| crystal | space group | system | theory | result |
|---|---|---|---|---|
| Au3Ta | P4/mmm, #123 | - | mBEEF | density of states within about 0.2 eV of the Fermi level 0.505 states/eV per atom; mean Fermi velocity 6.943 10⁵ m/s |
| Lu6P3TeSe2 | C2/m, #12 | - | r²SCAN | volume 22 Å³/atom |
| PbVO2 | R-3m, #166 | - | PBEsol | lowest optical phonon at the zone centre (negative if imaginary) 31.11 cm⁻¹ |
| AlHf4N2Te | P-6m2, #187 | - | PBEsol | volume 16 Å³/atom |
| Sr8N4Se | F-43m | - | r²SCAN | energy of formation -0.9 eV/atom |
| Bi4AlIn3 | Pm, #6 | - | PBEsol | volume 36 Å³/atom |
| Ba4Li3AgAs4 | Imm2 | on the lattice of Ba4Li3AgP4 | PBEsol | computed band gap 0.5 eV |
| tetragonal CoRh2Sb | - | - | SevenNet-l3i5 (machine-learned potential) | lowest optical phonon at the zone centre (negative if imaginary) 89.29 cm⁻¹ |